Calculated properties

Task: estimate the evGW0@PBEsol result for NaBiHf2O6 (space group Imm2) (+2% uniaxial deformation along [001]).
Answer: calculated band gap E_g 4.50 eV

Q: What does HSE06 give for Ag2HgSnSTe3 (space group Cm) (at p = 6 GPa)?
A: The calculated band gap E_g is 1.04 eV.

Q: What does HSE06 give for LiBaAs (space group P6_3/mmc)?
A: The calculated band gap E_g is 1.57 eV.

Q: What does LDA give for Cu3Ag (space group Cmmm)?
A: The calculated band gap E_g is 0.00 eV.

Q: What does r²SCAN+SOC give for Ni3Zn (space group P4/mmm)?
A: The calculated band gap E_g is 0.00 eV.

Q: What does HSEsol give for B1 TaC (+1.5% uniaxial deformation along [110])?
A: The calculated band gap E_g is 0.00 eV.

Task: estimate the B1WC result for Y2ScGaN4 (space group R3m).
Answer: calculated band gap E_g 1.54 eV

Q: What does rVV10 give for PoTe3Cl4 (space group Cm)?
A: The calculated band gap E_g is 0.48 eV.